Simulation summary

Q: What does BEEF-vdW give for a neutral Tl vacancy in Tl3TaS3Se (R3m) (32-atom cell, from the pure elements) (remark: doubtful: it includes the strain energy of another functional's geometry)?
A: The ΔEf is 1.76 eV.

Q: What does LDA give for ordered CdS0.4Se0.2Te0.4 (Cm, monoclinic) (remark: doubtful: the gap is so narrow that the bands may be inverted)?
A: The average electron effective mass is 0.04 m_0.

Q: What does PBEsol give for BaLa3TeS3 (Imma)?
A: The mean bond length at the S site for 6-fold coordination is 3.046 angstrom.

Task: estimate the LDA result for a sheet of Cu2CrSe4 (P-42m) (1 layer).
Answer: ionization energy 5.11 eV

Task: estimate the HLE17 result for MgSO4 (Pmn21, orthorhombic).
Answer: calculated max. energy gap near EF 6.814 eV and calculated energy separation between the highest filled and lowest empty states 6.814 eV

Q: What does HSE06 give for an isolated sheet of TiCrCl6?
A: The E_vac − E_CBM is 4.56 eV.

Q: What does r2SCAN give for a (10-10) slab of YbAuIn (P-62m, hexagonal) (d_slab = 6.7 Å)?
A: The work function is 3.13 eV.

Task: estimate the MS-B86bl result for Ru2Pd2SbAs (P-4m2).
Answer: D(E) averaged from about 0.4 eV below to about 0.4 eV above EF 0.550 states/eV per atom and mixing enthalpy with respect to F-43m RuPdSb and F-43m RuPdAs 10.82 meV/atom

Task: estimate the BEEF-vdW result for the (100) surface of PtSn4 (P4/nbm) (9.7 Å film).
Answer: D(E) averaged from about 0.2 eV below to about 0.2 eV above EF 0.410 states/eV per atom

Q: What does GAM give for Ga2Al (P4/mmm, tetragonal)?
A: The D(E) averaged from about 0.4 eV below to about 0.4 eV above EF is 0.376 states/eV per atom.

Q: What does r2SCAN+SOC give for ordered MoP1.5As0.5 (Cm, monoclinic)?
A: The calculated energy gap is 0.00 eV.

Q: What does HSE06 give for Zn2SnSe4 (P-42m, tetragonal)?
A: The median photon energy hν for optical transitions is 6.010 eV.

Q: What does LDA give for P substituting for S (site 1 of 2) in Pb7S3Se4 (C2/m) (1 in 9) (remark: doubtful)?
A: The ΔE_sub is 1.83 eV.

Task: estimate the HSE06 result for Pb incorporated on the Al sublattice (Pb_Al) in LuAlO3 (Imma, orthorhombic) (substitution level 1/8) (remark: doubtful: it includes the strain energy of another functional's geometry).
Answer: ΔE_sub 10.07 eV

Task: estimate the r2SCANh result for ordered Ba3Al0.5In1.5O6 (Amm2, orthorhombic).
Answer: calculated energy gap 2.02 eV

Q: What does PBEsol+DMFT give for MgFeO2 (P4/mmm, tetragonal)?
A: The largest screened d-shell local moment in the paramagnetic phase is 3.838 μB and the largest unscreened (instantaneous) d-shell local moment is 3.858 μB.

Q: What does MACE-MPA-0 (machine-learned potential) give for Ag substituting for Pd (14-fold site) in Mg2Pd5P2 (P4/mmm) (1 in 20)?
A: The ΔE_sub is 0.73 eV.

Task: estimate the r2SCAN+SOC result for Mo incorporated on the Au sublattice (Mo_Au) in NiAs-type AuSn (substitution level 1/16) (remark: doubtful: it includes the strain energy of another functional's geometry).
Answer: ΔE_sub 1.72 eV

Q: What does MS-PBEl give for Mg incorporated on the Ag sublattice (Mg_Ag) (next to 9 Ag and 3 Ru) in RuCoAg2 (P-3m1, trigonal) (dopant: Mg, 6.25%)?
A: The D(E) averaged from about 0.4 eV below to about 0.4 eV above EF is 0.759 states/eV per atom, the spin polarisation of the electronic states near the Fermi level is -15.63 %, the net spin magnetization integrated over the cell is 22.85 μB and the highest spin magnetic moment among all atomic sites is 1.992 μB.

Q: What does OFR2 give for Cd incorporated on the Al sublattice (Cd_Al) in Ti3Al (Pm-3n, cubic) (substitution level 1/8) (remark: doubtful: it includes the strain energy of another functional's geometry)?
A: The ΔE_sub is 0.82 eV.

Task: estimate the PBEsol result for MoFe2Al (Fm-3m) (remark: not the ground state).
Answer: a-axis lattice constant 5.781 angstrom

Task: estimate the r2SCAN result for the neutral O vacancy (V_O) (site 4 of 4) in ordered Hf0.5Ti0.5O2 (P21, monoclinic) (calculated in a cell of 24 atoms).
Answer: average outward relaxation of the first-neighbor shell around the defect 0.019 angstrom and max. displacement of host atoms 0.123 angstrom

Q: What does r2SCAN give for Nb incorporated on the Ge sublattice (Nb_Ge) in Mn2CoGe (F-43m, cubic) (substitution level 1/8)?
A: The ΔE_sub is 0.44 eV.

Q: What does OFR2 give for TaSi2 (P3112, trigonal)?
A: The D(E) averaged from about 0.4 eV below to about 0.4 eV above EF is 0.295 states/eV per atom.

Q: What does r2SCAN+SOC give for a (10-10) slab of BaCu2Al (P63/mmc, hexagonal) (d_slab = 3.7 Å) (remark: doubtful)?
A: The D(E) averaged from about 0.2 eV below to about 0.2 eV above EF is 0.793 states/eV per atom.

Task: estimate the optB88-vdW result for a (110) slab of Sc5CN4 (I4/m, tetragonal) (d_slab = 10.1 Å).
Answer: D(E) averaged from about 0.2 eV below to about 0.2 eV above EF 0.306 states/eV per atom

Task: estimate the r2SCAN result for Sn incorporated on the Ga sublattice (Sn_Ga) (site 6 of 6) in Ga3PAsSb (Pm, monoclinic) (substitution level 1/12).
Answer: a-axis lattice constant 5.732 angstrom, cell length b 4.159 angstrom, c-axis length 12.29 angstrom, mean dopant–neighbour distance over the 4 closest atoms 2.661 angstrom and lattice volume change on a per-atom basis 2.954 %

Q: What does r2SCAN+rVV10 give for the (010) surface of Y2CrMoCSi2 (Cm) (5.6 Å film) (remark: doubtful: it includes the strain energy of another functional's geometry)?
A: The surface energy γ is 2.27 J m⁻².

Task: estimate the r2SCAN result for Ti incorporated on the Co sublattice (Ti_Co) in Co3Si (P63/mmc, hexagonal) (substitution level 1/18).
Answer: a-axis lattice constant 4.941 angstrom, c-axis length 3.940 angstrom, mean dopant–neighbour distance over the 12 closest atoms 2.494 angstrom and lattice volume change on a per-atom basis 2.456 %

Q: What does SOGGA give for a (100) slab of Cs2AgCuBr6 (I4/mmm, tetragonal) (d_slab = 3.7 Å)?
A: The E_vac − E_CBM is 5.63 eV.

Q: What does HSE06 give for a neutral Pt antisite on the Mg site (Pt_Mg) (site 1 of 2) in Mg4Pt5Al (P4/mmm, tetragonal) (40-atom host supercell, chemical potentials taken from the elemental phases) (remark: doubtful: it includes the strain energy of another functional's geometry)?
A: The ΔEf is 1.55 eV.

Task: estimate the PBEsol result for a (11-20) slab of PdCuSn2 (P-3m1, trigonal) (d_slab = 8.2 Å).
Answer: surface energy γ 1.12 J m⁻²